Calculated properties

Within DFT-PBEsol, hexagonal NbRu₇ in P6̄m2 is found to have a lowest q = 0 optical phonon frequency ν_opt (minus sign if imaginary) of 50.32 cm⁻¹, a phonon-limited in-plane resistivity ρ_ab at 300 K of 11.12 uOhm cm, a phonon-limited resistivity along the c axis at 300 K of 27.91 uOhm cm, an EPC constant λ of 0.590 and an electronic mean free path at T = 300 K of 6.075 nm.

Within DFT-PBEsol, monoclinic LiRuO₃ in P2₁/m is found to have a lowest q = 0 optical phonon frequency ν_opt (minus sign if imaginary) of 60.69 cm⁻¹.

Within PET-MAD-S 1.6 (machine-learned potential), orthorhombic PbGe₃Si in Imm2 (+1.5% [010] uniaxial strain) is found to have a lowest q = 0 optical phonon frequency ν_opt (minus sign if imaginary) of 33.06 cm⁻¹.

Within DFT-PBEsol, Hg2GeTe4 in I-42m is found to have a lowest q = 0 optical phonon frequency ν_opt (minus sign if imaginary) of 35.27 cm⁻¹.

C49 HfSi2 in Cmcm (+1.5% biaxial strain in the (010) plane) was studied in PET-OMat-S (machine-learned potential), where its lowest q = 0 optical phonon frequency ν_opt (minus sign if imaginary) equals 101.0 cm⁻¹.

Within DFT (LDA), trigonal InAl₂SbAs₂ in P3m1 is found to have a lowest q = 0 optical phonon frequency ν_opt (minus sign if imaginary) of 44.77 cm⁻¹.

Within SOGGA11, orthorhombic ordered Hf₀.₂₅Zr₀.₇₅N in Pmmm is found to have a lowest q = 0 optical phonon frequency ν_opt (minus sign if imaginary) of 129.3 cm⁻¹.

hexagonal Mg₄IrCuIn₂ in P6̄m2 was studied in MACE-MPA-0 (machine-learned potential), where its lowest q = 0 optical phonon frequency ν_opt (minus sign if imaginary) equals 53.22 cm⁻¹.

Within r2SCAN+D3(BJ)-ATM, titanite-type CaGe₂O₅ in C2/c is found to have a lowest q = 0 optical phonon frequency ν_opt (minus sign if imaginary) of 81.07 cm⁻¹, a one-third of the trace of the high-frequency dielectric tensor of 3.534 and a directionally averaged long-wavelength refractive index of 1.880.

Within MACE-MPA-0 (machine-learned potential), triclinic Ca₄Zn₃HgAs₄ in P1 is found to have a lowest q = 0 optical phonon frequency ν_opt (minus sign if imaginary) of 36.10 cm⁻¹.

Within GFN1-xTB (tight binding), trigonal WMoS₃Se in P3m1 (+2.4% [0001] uniaxial strain) (remark: doubtful: it relaxed to a cell whose proportions differ from the given one's by over 8%) is found to have a lowest q = 0 optical phonon frequency ν_opt (minus sign if imaginary) of 18.68 cm⁻¹.

Within DFT-HSE06, tetragonal CdHgZn₂Te₄ in P4̄2m is found to have a lowest q = 0 optical phonon frequency ν_opt (minus sign if imaginary) of 31.21 cm⁻¹.

rhombohedral Zn₅S₂SeTe₂ in R3m (+1% [11̄00] uniaxial strain) was studied in DFT-HSE06, where its lowest q = 0 optical phonon frequency ν_opt (minus sign if imaginary) equals 34.92 cm⁻¹.

Within DFT-HSE06, monoclinic Fr₂Ga₂P₂O in C2/m is found to have a lowest q = 0 optical phonon frequency ν_opt (minus sign if imaginary) of 36.48 cm⁻¹.

Within DFT-r2SCAN, rhombohedral SrCaPt₃Zn in R3m is found to have a lowest q = 0 optical phonon frequency ν_opt (minus sign if imaginary) of 75.02 cm⁻¹.

rhombohedral Ba₂IrCu in R3m (under 1 GPa) was studied in DFT-PBEsol, where its lowest q = 0 optical phonon frequency ν_opt (minus sign if imaginary) equals 60.06 cm⁻¹.